hybrid DFT (HSE06) predicts that a (100)-oriented film of BaAgCuSb2 (slab thickness of about 7 Å, indexed in the ordered cell, Cu atoms nearest the surface replaced with Co) (remark: doubtful) has a work function of 4.01 eV.

PBEsol+DMFT gives monoclinic RbCrSnSe4 [Pm, no. 6] a largest long-lived d-shell local moment in the paramagnetic state of 3.243 Bohr magnetons and a maximum instantaneous local moment of a d shell of 3.451 Bohr magnetons.

OFR2 predicts that the (100) surface plane of monoclinic Ga5Al7 [C2/m, no. 12] (19.7 Å thick) (remark: doubtful: it includes the strain energy of another functional's geometry) has a surface energy per unit area of 0.67 J/m2.

hybrid DFT (HSE06) gives the (110) surface plane of cubic CrMnRuSb [F-43m, no. 216] (6.5 Å thick) a DOS near E_F (about ±0.2 eV) of 0.240 states/eV per atom, a near-E_F spin polarization of 76.05 % and a largest on-site spin moment of 4.408 Bohr magnetons.

DFT (r2SCAN) gives triclinic Ta8PdPt [P-1, no. 2] a ΔH_f of -0.20 eV/atom.

DFT-PBEsol gives the (001) surface plane of rock salt plutonium antimonide (6.1 Å thick) a net spin moment of 2.53 μB/atom.

MACE-MPA-0+D3(BJ) (machine-learned potential) predicts that the (100) surface of CuIn2AsS2 [I-4m2] (4.1 Å film) has a surface energy per unit area of 0.53 J/m2.

vdW-DF-cx predicts that tetragonal Pt3Al [P4/mbm, no. 127] has a DOS near E_F (about ±0.4 eV) of 0.547 states/eV per atom.

DFT (r2SCAN) gives a neutral carbon vacancy defect (next to 2 Ta and 4 Ti) in tetragonal TaTi4C5 [I4/m, no. 87] (periodic cell with 30 atoms) a DOS near E_F (about ±0.4 eV) of 0.210 states/eV per atom.

DFT-PBEsol gives a neutral Zr vacancy (14-fold site) in Zr5Al2Sb [Fmmm] (32-atom cell) a DOS near E_F (about ±0.4 eV) of 1.021 states/eV per atom.

DFT (LDA) predicts that a neutral native magnesium interstitial in cubic magnesium indium selenide [Fd-3m, no. 227] (28-atom cell, μ_i = μ_i(pure element)) (remark: doubtful: it includes the strain energy of another functional's geometry) has a defect formation enthalpy ΔH_f of -0.26 eV.

r²SCAN+SOC gives the (100) surface plane of tetragonal MgLu2Ge2 [P4/mbm, no. 127] (14.1 Å thick) (remark: doubtful: it includes the strain energy of another functional's geometry) a surface energy per unit area of 1.52 J/m2.

DFT (r2SCAN) predicts that the (0001) surface of AgCu8 [R-3] (6.3 Å film) has a work function of 4.79 eV.

r²SCAN+SOC predicts that an arsenic-on-germanium substitution (site 1 of 4) in tetragonal Sn2Si5Ge7 [I-4m2, no. 119] (1 of 14 replaced) has a computed ε(lowest unoccupied) − ε(highest occupied) of 0.000 eV.

HISS gives the (10-10) surface plane of trigonal Cs3F2Cl [P-3m1, no. 164] (7.6 Å thick) a computed electronic band gap of 6.22 eV.

DFT (r2SCAN) gives the (100) surface of ZrNbNO3 [P21] (10.0 Å film) a CBM depth below vacuum of 4.26 eV.